Relaxed structures from a DFT study of interstitial O near the interface of amorphous HfO2 on amorphous SiO2

They can include metastable forms and reference structures, such as a clean host or a free molecule. Learned potentials proposed many of the starting structures, and made any amorphous part.

A periodic cell (Hf40O151Si35), relaxed in r2SCAN:
226
Lattice="11 0 0 0 11 0 0 0 24.3671" pbc="T T T"
Hf 8.067 7.406 0.045
Si 8.037 2.362 0.207
O 7.084 3.714 0.162
Hf 3.275 10.716 0.302
O 0.81 8.625 0.441
O 1.213 3.259 0.538
O 7.075 1.223 0.914
Hf 4.349 7.574 0.95
O 9.351 2.812 1.083
Hf 10.68 4.655 1.094
O 8.789 5.76 1.184
O 6.271 8.026 1.232
Hf 10.799 10.219 1.208
O 1.53 0.257 1.314
O 9.066 8.688 1.373
Hf 7.318 10.084 1.502
O 3.963 0.818 1.909
O 3.408 9.248 1.925
O 9.153 0.164 1.976
Hf 2.266 2.142 2.087
O 0.564 5.99 2.285
O 4.215 3.259 2.39
O 3.407 6.689 2.495
Hf 5.692 1.892 2.689
Hf 7.855 4.905 2.767
O 0.228 9.095 2.941
O 5.874 10.768 2.919
O 7.433 2.92 2.966
O 0.318 1.798 3.064
Hf 9.311 1.903 3.128
O 1.883 3.834 3.228
O 9.787 4.189 3.17
O 5.893 5.341 3.336
Hf 1.675 7.653 3.281
O 7.64 9.176 3.303
Hf 9.392 8.233 3.433
Hf 3.759 4.9 3.546
Hf 3.716 10.464 3.563
O 8.219 6.55 3.894
O 2.578 1.072 3.967
Hf 0.324 5.059 4.318
O 8.263 0.57 4.371
O 10.895 7.126 4.501
O 2.749 8.813 4.522
O 5.377 1.688 4.621
O 2.14 6.039 4.633
Hf 6.735 10.093 4.859
Hf 1.109 1.97 5.062
O 9.974 2.349 5.202
Hf 6.472 6.178 5.163
O 4.747 10.175 5.223
O 3.887 3.896 5.3
O 9.301 9.002 5.329
O 6.203 8.168 5.375
O 7.479 4.416 5.471
O 4.488 6.298 5.499
O 0.324 0.175 5.711
O 1.254 3.891 5.723
O 10.123 5.32 6.026
Hf 9.237 0.366 6.127
Hf 4.199 8.361 6.171
Hf 4.479 2.219 6.336
Hf 9.89 7.356 6.425
Hf 8.962 3.667 6.521
O 2.471 1.67 6.645
Hf 2.758 5.192 6.573
O 7.356 10.637 6.707
O 7.909 6.474 6.84
O 8.392 1.84 7.176
O 0.57 8.048 7.206
Hf 0.943 10.075 7.247
O 2.894 9.793 7.261
O 3.151 7.034 7.438
O 4.946 0.573 7.502
O 8.113 7.781 7.537
O 5.961 2.881 7.595
O 9.895 10.314 7.773
O 3.454 3.729 7.932
O 5.128 8.705 7.931
O 0.057 2.994 8.008
O 1.256 5.488 8.013
Hf 6.812 0.955 8.241
O 8.791 4.245 8.445
O 5.684 5.767 8.364
Hf 1.864 2.256 8.538
O 1.023 0.401 8.744
Hf 7.725 6.038 8.947
Hf 1.755 7.328 8.942
Hf 4.056 10.392 8.934
Hf 5.176 3.939 9.21
Hf 10.804 4.603 9.2
O 9.753 6.464 9.189
Hf 4.87 7.405 9.432
O 3.433 1.346 9.504
O 3.17 8.645 9.625
O 6.109 10.429 9.582
O 8.476 1.055 9.653
O 0.434 8.863 9.658
Hf 10.157 10.736 9.755
O 3.405 6.093 9.991
O 6.885 7.511 9.996
O 6.019 2.166 10.064
O 6.949 4.564 10.21
O 1.403 3.515 10.285
O 0.898 6.16 10.536
Hf 8.019 2.857 10.588
O 9.045 9.251 10.654
O 9.855 3.691 10.873
Hf 10.345 7.601 10.891
O 4.026 3.751 10.957
Hf 7.05 9.351 11.008
O 10.862 0.896 11.143
O 5.075 8.402 11.343
O 3.909 10.68 11.318
Hf 4.209 1.744 11.412
Hf 2.524 5.075 11.487
Hf 0.272 2.62 11.892
O 8.915 6.608 11.93
O 7.285 10.881 12.198
Si 4.159 9.39 12.254
O 2.389 1.962 12.363
O 7.91 2.402 12.46
O 0.323 7.877 12.561
O 5.446 1.648 12.925
O 0.993 4.374 12.982
O 3.445 5.916 13.037
O 7.22 8.222 13.012
O 2.887 8.748 13.015
Si 6.993 1.2 13.07
Si 8.347 7.058 13.347
O 5.172 9.784 13.493
O 0.322 1.939 13.784
Si 1.855 1.482 13.858
O 1.99 10.912 14.024
Si 0.025 7.633 14.116
O 7.665 5.873 14.204
Si 6.133 8.692 14.188
O 9.624 4.18 14.261
O 9.421 7.811 14.309
Si 0.216 4.6 14.432
Si 4.291 6.057 14.396
O 5.323 7.331 14.45
Si 2.268 9.389 14.383
O 7.402 0.928 14.609
O 5.046 4.629 14.624
O 0.407 6.18 14.675
O 2.797 2.222 14.918
O 0.915 8.707 14.921
Si 8.38 4.761 15.148
O 7.036 9.392 15.341
O 3.345 9.31 15.583
O 7.207 3.802 15.755
O 0.691 3.917 15.819
O 3.441 6.296 15.777
Si 7.668 10.862 15.766
Si 5.593 3.922 15.982
O 9.231 10.939 16.22
O 4.943 2.466 16.308
Si 3.387 2.032 16.408
O 9.124 5.433 16.412
O 3.075 0.544 16.923
O 0.311 1.473 16.859
O 6.899 0.296 17.112
Si 0.89 2.991 17.121
Si 3.361 9.973 17.051
O 5.072 4.844 17.235
Si 4.186 6.216 17.221
Si 10.008 0.686 17.439
O 2.492 2.967 17.388
O 5.283 7.382 17.477
O 4.798 9.885 17.694
Si 8.921 5.731 17.973
O 2.396 9.12 18.02
O 9.158 1.834 18.247
O 7.6 6.567 18.189
Si 6.188 10.396 18.223
O 3.08 6.49 18.375
O 0.156 3.515 18.475
O 10.185 6.583 18.478
Si 6.429 7.534 18.608
O 7.006 9.048 18.603
O 10.354 10.578 18.573
O 8.708 4.367 18.806
Si 9.692 3.13 19.075
Si 2.601 7.895 19.067
O 5.979 0.289 19.532
O 1.192 7.647 19.741
Si 10.658 7.249 19.859
O 5.908 7.1 20.084
Si 9.896 10.211 20.085
O 3.641 8.356 20.239
O 9.836 8.603 20.223
O 8.443 10.812 20.461
Si 7.029 0.547 20.711
O 9.692 2.884 20.694
O 7.214 2.137 20.822
O 10.477 6.155 21.05
Si 4.741 7.543 21.115
O 10.981 10.875 21.098
Si 8.382 2.876 21.652
O 3.987 6.259 21.752
O 6.339 0.015 22.061
O 7.852 4.342 22.071
O 5.435 8.517 22.235
O 1.105 7.486 22.503
Si 0.479 0.294 22.567
O 1.04 1.832 22.572
Si 10.73 6.567 22.598
O 5.243 4.185 22.728
O 2.647 4.07 22.784
Si 3.916 5.112 22.912
O 1.782 10.252 22.924
Si 6.115 9.764 23.021
O 8.559 2.058 23.059
O 9.49 7.447 23.099
Si 6.718 4.632 23.201
Si 1.997 2.768 23.512
Si 1.66 8.63 23.462
O 10.905 5.336 23.634
O 6.753 6.179 23.568
O 10.444 10.96 23.731
O 7.505 9.377 23.78
O 3.229 8.569 23.866
O 3.091 1.758 24.161
O 3.952 5.882 24.329
O 5.229 10.271 24.292

A periodic cell (Hf40O151Si35), relaxed in r2SCAN:
226
Lattice="11 0 0 0 11 0 0 0 24.3671" pbc="T T T"
Hf 8.067 7.405 0.045
Si 8.037 2.362 0.206
O 7.084 3.713 0.16
Hf 3.276 10.716 0.302
O 0.81 8.624 0.442
O 1.213 3.259 0.538
O 7.075 1.223 0.914
Hf 4.349 7.573 0.95
O 9.35 2.812 1.082
Hf 10.68 4.654 1.094
O 8.788 5.76 1.185
O 6.271 8.025 1.232
Hf 10.799 10.219 1.209
O 1.531 0.256 1.314
O 9.067 8.687 1.374
Hf 7.318 10.084 1.502
O 3.963 0.818 1.909
O 3.41 9.248 1.925
O 9.152 0.163 1.975
Hf 2.265 2.14 2.087
O 0.565 5.988 2.286
O 4.213 3.259 2.39
O 3.406 6.688 2.495
Hf 5.691 1.892 2.688
Hf 7.855 4.905 2.768
O 0.227 9.094 2.942
O 5.875 10.769 2.92
O 7.433 2.92 2.966
O 0.317 1.794 3.062
Hf 9.311 1.902 3.128
O 1.881 3.829 3.234
O 9.787 4.189 3.171
O 5.892 5.34 3.337
Hf 1.675 7.652 3.282
O 7.64 9.175 3.303
Hf 9.392 8.232 3.434
Hf 3.759 4.899 3.547
Hf 3.716 10.464 3.563
O 8.218 6.55 3.895
O 2.577 1.071 3.967
Hf 0.323 5.059 4.319
O 8.263 0.57 4.371
O 10.895 7.126 4.502
O 2.749 8.813 4.522
O 5.375 1.689 4.62
O 2.14 6.038 4.633
Hf 6.736 10.092 4.859
Hf 1.11 1.974 5.06
O 9.974 2.351 5.202
Hf 6.471 6.178 5.163
O 4.748 10.174 5.223
O 3.887 3.896 5.301
O 9.3 9.002 5.329
O 6.203 8.167 5.376
O 7.479 4.416 5.471
O 4.487 6.298 5.499
O 0.324 0.177 5.709
O 1.253 3.893 5.727
O 10.122 5.321 6.027
Hf 9.238 0.367 6.127
Hf 4.199 8.361 6.171
Hf 4.479 2.218 6.336
Hf 9.889 7.357 6.426
Hf 8.962 3.668 6.522
O 2.471 1.67 6.644
Hf 2.758 5.192 6.574
O 7.357 10.637 6.707
O 7.908 6.473 6.841
O 8.392 1.84 7.176
O 0.571 8.05 7.206
Hf 0.945 10.077 7.244
O 2.896 9.793 7.259
O 3.151 7.035 7.439
O 4.946 0.573 7.501
O 8.111 7.781 7.537
O 5.961 2.881 7.595
O 9.896 10.314 7.772
O 3.454 3.729 7.933
O 5.128 8.705 7.932
O 0.056 2.994 8.009
O 1.255 5.489 8.013
Hf 6.813 0.955 8.241
O 8.79 4.245 8.447
O 5.683 5.766 8.365
Hf 1.863 2.256 8.538
O 1.024 0.4 8.743
Hf 7.723 6.038 8.948
Hf 1.754 7.329 8.943
Hf 4.056 10.392 8.934
Hf 5.176 3.938 9.211
Hf 10.804 4.604 9.201
O 9.753 6.464 9.187
Hf 4.869 7.405 9.432
O 3.433 1.347 9.504
O 3.168 8.647 9.624
O 6.108 10.429 9.582
O 8.476 1.054 9.652
O 0.433 8.863 9.66
Hf 10.158 10.734 9.754
O 3.402 6.095 9.992
O 6.883 7.511 9.995
O 6.019 2.166 10.065
O 6.949 4.564 10.21
O 1.403 3.516 10.286
O 0.896 6.159 10.536
Hf 8.02 2.857 10.587
O 9.043 9.25 10.653
O 9.855 3.692 10.874
Hf 10.343 7.6 10.891
O 4.026 3.752 10.957
Hf 7.049 9.351 11.008
O 10.863 0.897 11.141
O 5.074 8.402 11.343
O 3.909 10.681 11.318
Hf 4.209 1.744 11.413
Hf 2.523 5.075 11.488
Hf 0.272 2.619 11.892
O 8.911 6.606 11.928
O 7.284 10.88 12.199
Si 4.158 9.39 12.254
O 2.389 1.963 12.363
O 7.911 2.401 12.459
O 0.321 7.874 12.56
O 5.447 1.649 12.925
O 0.992 4.374 12.983
O 3.444 5.916 13.038
O 7.218 8.221 13.011
O 2.885 8.748 13.014
Si 6.993 1.2 13.07
Si 8.344 7.056 13.345
O 5.17 9.784 13.494
O 0.322 1.938 13.784
Si 1.855 1.482 13.858
O 1.993 10.913 14.025
Si 0.023 7.632 14.115
O 7.663 5.87 14.201
Si 6.132 8.692 14.187
O 9.624 4.18 14.263
O 9.418 7.808 14.308
Si 0.216 4.6 14.433
Si 4.291 6.056 14.397
Si 2.265 9.388 14.382
O 5.323 7.33 14.45
O 7.402 0.928 14.608
O 5.046 4.628 14.624
O 0.407 6.18 14.677
O 2.796 2.223 14.918
O 0.911 8.709 14.918
Si 8.379 4.76 15.147
O 7.036 9.392 15.339
O 3.342 9.306 15.583
O 7.207 3.8 15.755
O 0.691 3.916 15.82
O 3.442 6.294 15.779
Si 7.668 10.861 15.765
Si 5.593 3.921 15.982
O 9.232 10.937 16.219
O 4.943 2.465 16.307
Si 3.388 2.031 16.407
O 9.12 5.437 16.41
O 3.076 0.542 16.92
O 0.312 1.471 16.858
Si 3.361 9.971 17.049
O 6.899 0.296 17.111
Si 0.891 2.989 17.121
O 5.073 4.842 17.235
Si 4.188 6.215 17.222
Si 10.009 0.684 17.439
O 2.492 2.965 17.388
O 5.289 7.378 17.475
O 4.799 9.882 17.689
Si 8.923 5.73 17.973
O 2.397 9.121 18.022
O 9.158 1.832 18.246
O 7.606 6.569 18.197
Si 6.188 10.395 18.221
O 3.084 6.492 18.377
O 0.157 3.513 18.476
O 10.191 6.578 18.478
Si 6.432 7.534 18.61
O 7.007 9.049 18.602
O 10.355 10.576 18.573
O 8.708 4.364 18.803
Si 9.693 3.127 19.075
Si 2.603 7.896 19.069
O 5.977 0.288 19.531
O 1.194 7.644 19.742
Si 10.659 7.247 19.859
O 5.907 7.101 20.084
Si 9.896 10.209 20.084
O 3.641 8.358 20.241
O 9.837 8.6 20.22
O 8.443 10.809 20.459
Si 7.028 0.545 20.709
O 9.692 2.883 20.693
O 7.215 2.135 20.82
O 10.478 6.154 21.05
Si 4.741 7.544 21.117
O 10.98 10.872 21.098
Si 8.381 2.874 21.651
O 3.987 6.259 21.752
O 6.339 0.013 22.059
O 7.851 4.341 22.069
O 5.435 8.515 22.237
O 1.105 7.486 22.505
Si 0.478 0.293 22.567
O 1.04 1.831 22.572
Si 10.73 6.566 22.599
O 5.242 4.185 22.727
O 2.647 4.069 22.784
Si 3.915 5.111 22.912
O 1.782 10.251 22.925
Si 6.116 9.763 23.022
O 8.559 2.057 23.059
O 9.49 7.447 23.099
Si 6.718 4.631 23.2
Si 1.997 2.767 23.511
Si 1.66 8.629 23.463
O 10.904 5.335 23.634
O 6.753 6.178 23.567
O 10.444 10.959 23.732
O 7.506 9.377 23.78
O 3.229 8.568 23.866
O 3.091 1.757 24.161
O 3.952 5.881 24.329
O 5.23 10.272 24.291

A periodic cell (Hf40O151Si35, charge +1, net moment 1 μB), relaxed in r2SCAN:
226
Lattice="11 0 0 0 11 0 0 0 24.3671" pbc="T T T"
O 7.041 3.699 0.072
Hf 8.039 7.362 0.124
Si 7.995 2.38 0.17
Hf 3.299 10.753 0.241
O 0.796 8.687 0.505
O 1.2 3.278 0.574
O 7.034 1.259 0.922
Hf 4.335 7.593 0.912
O 9.317 2.816 1.061
Hf 10.615 4.647 1.137
O 6.248 8.018 1.225
O 1.593 0.258 1.281
Hf 10.801 10.315 1.281
O 9.057 8.721 1.382
O 8.729 5.842 1.474
Hf 7.271 10.094 1.464
O 3.971 0.877 1.888
O 3.414 9.269 1.894
O 9.054 0.154 1.953
Hf 2.221 2.105 2.074
O 0.651 5.898 2.298
O 4.179 3.362 2.501
O 3.446 6.698 2.493
Hf 5.662 1.948 2.684
O 5.841 10.786 2.924
O 0.209 1.514 2.973
Hf 9.271 1.913 3.046
O 7.386 3.01 2.953
O 0.215 9.119 2.969
O 9.832 4.136 3.218
Hf 7.902 4.964 3.174
Hf 1.647 7.64 3.237
O 7.566 9.141 3.279
O 1.61 3.527 3.422
Hf 9.354 8.267 3.391
Hf 3.722 10.459 3.51
O 5.966 5.464 3.608
Hf 3.976 5.047 3.658
O 2.546 1.006 3.948
O 8.181 0.618 4.318
Hf 0.382 5.011 4.34
O 8.336 6.659 4.309
O 10.916 7.12 4.432
O 2.753 8.771 4.499
O 5.362 1.692 4.623
O 2.191 5.991 4.618
Hf 6.677 10.072 4.827
Hf 1.111 1.99 4.987
O 9.982 2.32 5.168
O 4.702 10.173 5.225
O 3.879 3.877 5.336
O 9.273 9.128 5.277
O 7.658 4.388 5.408
O 6.166 8.156 5.425
Hf 6.549 6.184 5.633
O 4.492 6.276 5.573
O 0.261 0.148 5.748
O 1.266 3.871 5.828
Hf 9.189 0.375 5.961
O 10.179 5.309 6.054
Hf 4.154 8.348 6.117
Hf 9.801 7.333 6.249
Hf 4.454 2.185 6.328
O 2.412 1.613 6.627
Hf 9.089 3.629 6.583
Hf 2.753 5.159 6.582
O 7.325 10.668 6.661
O 8.015 6.676 7.031
O 0.505 8.058 7.107
O 8.453 1.792 7.182
O 2.82 9.772 7.338
Hf 0.924 10.057 7.254
O 3.143 7.036 7.43
O 4.91 0.573 7.558
O 5.94 2.892 7.558
O 9.643 10.049 7.813
O 3.41 3.658 7.947
O 5.098 8.726 7.889
O 9.026 8.861 7.857
O 0.001 3.086 7.995
O 1.27 5.5 8.041
O 5.8 5.751 8.111
Hf 6.792 0.994 8.226
Hf 1.811 2.263 8.479
O 8.778 4.218 8.514
O 0.615 0.517 8.6
Hf 1.687 7.394 8.803
Hf 7.778 6.017 8.947
Hf 4.092 10.326 8.97
Hf 5.111 4.007 9.216
Hf 10.819 4.634 9.241
O 9.789 6.5 9.225
Hf 4.912 7.354 9.339
O 3.209 1.19 9.501
O 0.434 8.975 9.547
O 3.192 8.496 9.643
O 6.152 10.437 9.57
O 8.487 1.126 9.672
O 6.947 7.59 9.812
O 3.757 5.799 9.907
Hf 10.114 10.874 9.909
O 5.965 2.183 10.009
O 6.856 4.628 10.214
O 1.378 3.531 10.279
O 1.062 6.271 10.505
Hf 7.965 2.934 10.59
O 9.085 9.282 10.708
O 9.84 3.688 10.908
Hf 10.417 7.674 10.888
O 3.99 3.63 10.972
Hf 7.068 9.337 11.01
O 10.885 0.856 11.311
O 5.13 8.317 11.282
O 3.944 10.574 11.25
Hf 4.168 1.661 11.38
Hf 2.605 5.068 11.448
Hf 0.286 2.666 11.944
O 8.995 6.633 11.887
O 7.336 10.902 12.148
Si 4.2 9.294 12.208
O 2.376 1.91 12.347
O 7.82 2.448 12.446
O 0.357 7.935 12.563
O 5.402 1.559 12.884
Si 6.97 1.188 13.047
O 1.055 4.372 12.973
O 3.514 5.903 12.987
O 7.276 8.2 12.978
O 2.933 8.703 13.006
Si 8.412 7.045 13.318
O 5.239 9.73 13.406
O 0.353 1.964 13.819
Si 1.873 1.452 13.863
O 1.994 10.877 13.985
O 7.726 5.845 14.144
Si 0.071 7.641 14.119
Si 6.185 8.662 14.161
O 9.684 4.173 14.252
O 9.464 7.798 14.3
Si 0.273 4.596 14.44
Si 4.342 6.031 14.368
O 5.38 7.3 14.415
Si 2.318 9.368 14.372
O 7.395 0.913 14.578
O 5.085 4.601 14.592
O 0.464 6.179 14.639
O 2.838 2.187 14.9
O 0.974 8.689 14.936
Si 8.426 4.755 15.132
O 7.069 9.38 15.307
O 3.415 9.317 15.552
O 7.247 3.8 15.733
O 3.479 6.284 15.733
O 0.745 3.927 15.827
Si 7.676 10.859 15.751
Si 5.629 3.906 15.963
O 9.236 10.945 16.211
O 4.979 2.45 16.285
Si 3.425 2.012 16.397
O 9.155 5.453 16.39
O 0.331 1.469 16.84
O 3.102 0.524 16.906
Si 3.379 9.952 17.038
O 6.879 0.277 17.083
Si 0.925 2.978 17.122
O 5.093 4.831 17.203
Si 4.208 6.205 17.191
Si 10.027 0.685 17.431
O 2.528 2.945 17.376
O 5.308 7.365 17.448
O 4.796 9.851 17.717
Si 8.944 5.733 17.961
O 2.381 9.087 17.965
O 9.171 1.833 18.225
O 7.615 6.554 18.176
Si 6.193 10.377 18.214
O 3.092 6.479 18.334
O 0.185 3.498 18.473
O 10.201 6.579 18.493
Si 6.445 7.523 18.592
O 7.028 9.036 18.577
O 10.38 10.588 18.575
O 8.732 4.358 18.771
Si 2.606 7.88 19.033
Si 9.711 3.122 19.06
O 5.981 0.272 19.52
O 1.221 7.609 19.752
Si 10.677 7.244 19.876
O 5.912 7.102 20.069
Si 9.907 10.219 20.085
O 3.657 8.374 20.181
O 9.877 8.613 20.228
O 8.441 10.796 20.434
Si 7.032 0.533 20.697
O 9.693 2.878 20.677
O 7.212 2.123 20.801
O 10.465 6.171 21.083
Si 4.731 7.556 21.082
O 10.95 10.904 21.13
Si 8.375 2.873 21.626
O 3.941 6.291 21.713
O 7.833 4.344 22.011
O 6.356 10.997 22.054
O 5.412 8.513 22.227
Si 0.447 0.332 22.596
O 1.003 1.872 22.598
Si 10.672 6.586 22.637
O 1.05 7.503 22.574
O 5.21 4.226 22.659
O 2.602 4.115 22.789
Si 3.886 5.145 22.873
O 1.751 10.285 22.941
O 8.556 2.058 23.038
Si 6.129 9.741 23.006
Si 6.695 4.636 23.138
O 9.435 7.456 23.144
Si 1.973 2.808 23.519
Si 1.614 8.668 23.503
O 6.771 6.17 23.555
O 10.798 5.348 23.688
O 10.441 0.007 23.79
O 7.5 9.345 23.788
O 3.2 8.61 23.852
O 3.087 1.798 24.14
O 3.943 5.915 24.291
O 5.257 10.266 24.294

A periodic cell (Hf40O151Si35, charge +2), relaxed in r2SCAN:
226
Lattice="11 0 0 0 11 0 0 0 24.3671" pbc="T T T"
O 7.018 3.698 0.074
Hf 8.02 7.378 0.101
Si 7.985 2.388 0.165
Hf 3.278 10.735 0.249
O 0.792 8.651 0.484
O 1.179 3.295 0.616
O 7.039 1.26 0.931
Hf 4.326 7.589 0.908
O 9.296 2.839 1.07
Hf 10.579 4.663 1.128
O 6.233 8.037 1.224
Hf 10.767 10.259 1.23
O 1.553 0.239 1.301
O 9.049 8.731 1.374
O 8.716 5.857 1.465
Hf 7.261 10.104 1.463
O 3.943 0.87 1.906
O 3.404 9.271 1.893
O 9.073 0.168 1.968
Hf 2.197 2.075 2.077
O 0.626 5.878 2.334
O 4.107 3.366 2.535
O 3.428 6.704 2.498
Hf 5.628 1.958 2.685
O 0.214 1.587 2.949
O 5.833 10.803 2.925
O 7.361 3.012 2.957
O 0.207 9.106 2.953
Hf 9.23 1.927 3.055
O 9.798 4.147 3.234
Hf 7.882 4.977 3.153
Hf 1.637 7.641 3.255
O 7.559 9.149 3.272
Hf 9.344 8.265 3.393
Hf 3.712 10.45 3.519
O 1.508 3.457 3.556
O 5.956 5.487 3.6
Hf 3.988 5.083 3.668
O 2.502 0.974 3.951
O 8.172 0.626 4.329
O 8.321 6.657 4.295
Hf 0.315 5.05 4.365
O 10.911 7.143 4.46
O 2.758 8.765 4.506
O 5.333 1.714 4.618
O 2.177 5.968 4.623
Hf 6.681 10.083 4.826
Hf 1.093 1.936 5.033
O 9.981 2.317 5.166
O 4.705 10.186 5.23
O 3.852 3.886 5.339
O 9.258 9.143 5.258
O 7.633 4.391 5.394
O 6.172 8.168 5.437
Hf 6.562 6.195 5.641
O 4.492 6.288 5.574
O 0.26 0.119 5.744
O 1.267 3.887 5.846
Hf 9.186 0.359 5.986
O 10.169 5.32 6.076
Hf 4.167 8.374 6.136
Hf 4.461 2.203 6.344
Hf 9.793 7.401 6.303
O 2.422 1.625 6.631
Hf 9.056 3.633 6.573
Hf 2.807 5.2 6.606
O 7.311 10.688 6.661
O 8.023 6.654 7.038
O 0.552 8.056 7.104
O 8.469 1.794 7.193
Hf 0.92 10.061 7.286
O 2.827 9.773 7.357
O 3.2 7.043 7.472
O 4.908 0.586 7.566
O 5.956 2.898 7.566
O 0.051 3.139 7.848
O 9.055 8.815 7.835
O 9.684 10.056 7.78
O 3.43 3.667 7.944
O 5.114 8.745 7.901
O 1.296 5.515 8.014
O 5.811 5.75 8.116
Hf 6.797 0.992 8.235
Hf 1.846 2.259 8.508
O 8.804 4.209 8.507
O 0.617 0.564 8.6
Hf 1.706 7.407 8.814
Hf 7.791 6.02 8.966
Hf 4.108 10.326 8.989
Hf 5.123 4.013 9.238
Hf 10.834 4.65 9.217
O 9.809 6.484 9.222
Hf 4.92 7.353 9.343
O 3.233 1.2 9.503
O 0.458 8.988 9.538
O 6.16 10.447 9.576
O 8.482 1.126 9.67
O 3.203 8.502 9.658
O 6.954 7.591 9.81
O 3.775 5.796 9.921
Hf 10.099 10.861 9.877
O 5.968 2.191 10.022
O 1.372 3.513 10.233
O 6.875 4.626 10.218
O 1.065 6.252 10.478
Hf 7.979 2.928 10.599
O 9.095 9.281 10.717
O 9.861 3.68 10.871
Hf 10.414 7.675 10.878
O 3.985 3.628 10.981
Hf 7.076 9.337 11.019
O 10.877 0.847 11.281
O 5.139 8.323 11.276
O 3.956 10.581 11.255
Hf 4.189 1.663 11.404
Hf 2.611 5.068 11.467
Hf 0.291 2.644 11.932
O 8.985 6.629 11.853
O 7.343 10.909 12.145
Si 4.21 9.295 12.211
O 2.376 1.905 12.338
O 7.849 2.445 12.453
O 0.377 7.889 12.541
O 5.426 1.573 12.898
O 1.06 4.362 12.956
O 3.518 5.908 12.989
O 7.282 8.197 12.969
O 2.941 8.7 12.998
Si 6.993 1.19 13.059
Si 8.412 7.03 13.296
O 5.253 9.729 13.404
O 0.352 1.953 13.804
Si 1.874 1.443 13.858
O 1.995 10.87 13.969
O 7.726 5.827 14.113
Si 0.083 7.618 14.104
O 9.691 4.171 14.241
Si 6.197 8.658 14.162
O 9.476 7.774 14.268
Si 0.28 4.584 14.434
Si 4.35 6.032 14.373
O 5.39 7.298 14.412
Si 2.321 9.363 14.364
O 7.419 0.905 14.583
O 5.087 4.598 14.586
O 0.485 6.164 14.634
O 2.842 2.177 14.892
O 0.973 8.682 14.912
Si 8.428 4.751 15.118
O 7.089 9.371 15.302
O 3.414 9.312 15.544
O 7.252 3.794 15.718
O 3.486 6.284 15.735
O 0.749 3.91 15.817
Si 7.696 10.847 15.755
Si 5.635 3.9 15.955
O 9.256 10.934 16.209
O 4.988 2.442 16.271
Si 3.434 2.005 16.391
O 9.142 5.469 16.373
O 0.347 1.459 16.838
O 3.112 0.518 16.902
Si 3.385 9.946 17.033
O 6.897 0.263 17.084
Si 0.936 2.969 17.12
O 5.1 4.824 17.196
Si 4.213 6.196 17.194
Si 10.044 0.675 17.43
O 2.541 2.943 17.366
O 5.314 7.356 17.454
O 4.807 9.841 17.703
Si 8.943 5.729 17.95
O 2.388 9.08 17.959
O 9.189 1.82 18.229
O 7.612 6.539 18.196
Si 6.201 10.367 18.212
O 3.099 6.472 18.337
O 0.199 3.491 18.471
O 10.198 6.581 18.479
Si 6.445 7.514 18.605
O 7.029 9.026 18.589
O 10.392 10.574 18.57
O 8.743 4.346 18.749
Si 2.605 7.874 19.029
Si 9.723 3.117 19.054
O 5.986 0.269 19.513
O 1.219 7.599 19.743
Si 10.672 7.242 19.863
O 5.904 7.098 20.081
Si 9.914 10.217 20.079
O 3.648 8.373 20.185
O 9.881 8.611 20.233
O 8.451 10.801 20.435
Si 7.038 0.536 20.686
O 9.696 2.888 20.676
O 7.216 2.126 20.797
O 10.451 6.168 21.072
Si 4.721 7.557 21.086
O 10.964 10.909 21.118
Si 8.376 2.88 21.619
O 3.927 6.299 21.732
O 6.358 0.006 22.047
O 7.826 4.347 22.015
O 5.401 8.519 22.234
O 1.047 7.5 22.549
Si 0.442 0.334 22.586
O 0.988 1.877 22.629
Si 10.664 6.587 22.619
O 5.196 4.226 22.657
O 2.588 4.116 22.817
Si 3.875 5.145 22.881
O 8.556 2.069 23.04
Si 6.112 9.757 22.998
O 1.747 10.287 22.952
Si 6.681 4.634 23.133
O 9.432 7.46 23.141
Si 1.614 8.655 23.482
Si 1.948 2.821 23.551
O 6.757 6.168 23.559
O 10.792 5.357 23.686
O 7.481 9.36 23.792
O 10.42 10.987 23.764
O 3.196 8.605 23.85
O 3.044 1.807 24.205
O 3.941 5.906 24.306
O 5.235 10.293 24.283
